Simulation summary

Crystal & Case & Theory & Remark & Result \\
\hline
O vacancy with added 2 F near the interface of SiO2 on Si0.75Ge0.25(001) strained to Si & distance from interface 1 into the amorphous SiO$_2$: 5.6 Å & DFT-r2SCAN & one site in one model; its depth differs with its charge; not checked against measurements & −ΔE for the capture of 2 free F atoms, with q = 0 before and after capture 11.44 eV; E$_{bind}$ (positive = bound) referenced to 2 F atoms in vacuum, E$_F$ = E$_V$ of Si$_{0.75}$Ge$_{0.25}$ 11.44 eV; binding energy vs. 2 free F atoms (bound if > 0), Fermi energy at the centre of the Si$_{0.75}$Ge$_{0.25}$ gap 11.44 eV; energy to remove 2 F atoms to the free-atom limit, Fermi level at the bottom of the Si$_{0.75}$Ge$_{0.25}$ conduction band 11.44 eV \\
an O vacancy with added 2 F near the interface of amorphous SiO2 on monolayer MoS2 & 1.8 Å into the amorphous SiO2 from interface 1 & HISS & one site in one model; not checked against measurements & −ΔE for the capture of 2 free F atoms, with q = 0 before and after capture 11.86 eV; binding energy (positive if bound) relative to 2 free F atoms (Fermi level at mid-gap of monolayer MoS2) 11.86 eV; binding energy (positive if bound) relative to 2 free F atoms (Fermi level at the CBM of monolayer MoS2) 11.86 eV \\
an O vacancy with added 2 F near the interface of Al2O3 on Ge(001) & 0.4 Å into the amorphous Al2O3 from interface 1, the upper (001) face of Ge against Al2O3 & DFT-HSE06 & one site in one model; not checked against measurements & −ΔE for the capture of 2 free F atoms, with q = 0 before and after capture 8.62 eV; E$_b$(2 F), free-atom reference, positive if bound, E$_F$ at E$_V$(Ge) 8.62 eV; energy to remove 2 F atoms to the free-atom limit, Fermi level at the Ge midgap 8.62 eV; binding energy relative to 2 atomic F (positive if bound), E$_F$ = E$_{VBM}$ + E$_g$ of Ge 8.62 eV \\
oxygen vacancy with 2 incorporated fluorine atoms near the interface of amorphous Al$_2$O$_3$ on amorphous SiO$_2$ & distance from interface 1 into the amorphous SiO$_2$: 1.7 Å & HISS & one site in one model; includes a wider rearrangement of the stack; its depth differs with its charge; not checked against measurements & −ΔE for the capture of 2 free F atoms, with q = +2 before and after capture 6.73 eV; passivation energy gain relative to 2 free F atoms (positive = bound), for the Fermi level at E$_V$ in a-Al$_2$O$_3$ 6.73 eV \\
oxygen vacancy with 2 incorporated fluorine atoms near the interface of monoclinic HfO$_2$(001) on amorphous SiO$_2$ & distance from interface 1 into the amorphous SiO$_2$: 2.0 Å & DFT-r2SCAN & one site in one model; not checked against measurements & binding energy (positive if bound) relative to 2 free F atoms (Fermi level at the VBM of monoclinic HfO2) 5.52 eV; binding energy (positive if bound) relative to 2 free F atoms (Fermi level at mid-gap of monoclinic HfO2) 10.10 eV \\
oxygen vacancy with 2 incorporated fluorine atoms near the interface of amorphous HfO$_2$ on amorphous In$_2$O$_3$ & distance from interface 1 into the amorphous HfO$_2$: 2.0 Å & DFT-r2SCAN & one site in one model; a lower state of another sort isn't counted; a lower structure may be missing; not checked against measurements & passivation energy gain relative to 2 free F atoms (positive = bound), for the Fermi level at E$_V$ in a-In$_2$O$_3$ 6.75 eV \\
an O vacancy with added 2 F near the interface of Al2O3 on cation-terminated In0.5Ga0.5As(001) & 0.1 Å into the In0.5Ga0.5As from interface 1, the upper cation-terminated (001) face of In0.5Ga0.5As against Al2O3 & DFT-HSE06 & one site in one model; not checked against measurements & −ΔE for the capture of 2 free F atoms, with q = -2 before and after capture 10.89 eV \\